At the r2SCAN+rVV10 level, KLiBr2 (Cmcm) shows a nearest-neighbour Li–Br distance of 2.50 Å and a nearest-neighbour K–Br distance of 3.27 Å.
At the r²SCAN level, the vanadium manganese gallium carbide V2Mn4Ga3C3 (No. 15) shows a nearest-neighbour V–C distance of 1.97 Å, a nearest-neighbour Mn–C distance of 2.03 Å and a nearest-neighbour Mn–Ga distance of 2.63 Å.
At the r²SCAN level, the hafnium titanium tin carbide HfTi2SnC (No. 123) shows a nearest-neighbour Ti–C distance of 2.11 Å, a nearest-neighbour Hf–C distance of 2.28 Å and a nearest-neighbour Hf–Sn distance of 2.98 Å.
According to r²SCAN, La3Ir4Sn4 (I-43m) has a nearest-neighbour Ir–Sn distance of 2.54 Å and a nearest-neighbour La–Sn distance of 3.32 Å.
At the r2SCAN+rVV10 level, C18H12N6O4Zn (C2) shows a nearest-neighbour C–H distance of 1.08 Å, a nearest-neighbour C–O distance of 1.24 Å, a nearest-neighbour C–N distance of 1.31 Å, a first-neighbor distance r(C–C) of 1.38 Å and a nearest-neighbour Zn–O distance of 1.92 Å.
According to r2SCAN+U, K4Ce3VO8 (R-3m) has a nearest-neighbour V–O distance of 2.32 Å, a nearest-neighbour Ce–O distance of 2.35 Å and a nearest-neighbour K–O distance of 2.77 Å.
At the r2SCAN+U level, the calcium cobalt oxide Ca2CoO4 (No. 71) shows a nearest-neighbour Co–O distance of 1.84 Å and a nearest-neighbour Ca–O distance of 2.28 Å.
According to r²SCAN, the magnesium copper silicide MgCu2Si (No. 63) has a nearest-neighbour Cu–Si distance of 2.35 Å and a nearest-neighbour Mg–Si distance of 2.63 Å.
At the r2SCAN+U+rVV10 level, the thallium copper osmium chloride TlCu2OsCl8 (No. 2) shows a nearest-neighbour Cu–Cl distance of 2.25 Å, a nearest-neighbour Os–Cl distance of 2.29 Å and a nearest-neighbour Tl–Cl distance of 3.13 Å.
According to r2SCAN+U, the barium europium iron oxide BaEuFe2O5 (No. 123) has a nearest-neighbour Fe–O distance of 1.96 Å, a nearest-neighbour Eu–O distance of 2.50 Å and a nearest-neighbour Ba–O distance of 2.80 Å.
According to r²SCAN, intermetallic Ca3Au4In4 (No. 71) has a nearest-neighbour Au–In distance of 2.75 Å and a nearest-neighbour Ca–Au distance of 3.22 Å.
According to r2SCAN+rVV10, CsBe2Cl5 (C2) has a nearest-neighbour Be–Cl distance of 1.95 Å and a nearest-neighbour Cs–Cl distance of 3.49 Å.